According to BEEF-vdW, orthorhombic Fr6Rb2Cu5Ag3 in Fmmm, no. 69 (remark: doubtful: it includes the strain energy of another functional's geometry) has a ΔE_mix vs. Pmmm Fr3RbAg4 and Pmmm Fr3RbCu4 of 1.425 meV atom⁻¹.